Crystal  Case  Functional  Remark  Work function Φ [eV]
GeSc2Te4  two-dimensional crystal  GGA-PBEsol  doubtful  4.85
HfSTe  sheet, +1% biaxial strain in its plane  GGA-PBEsol  doubtful  4.75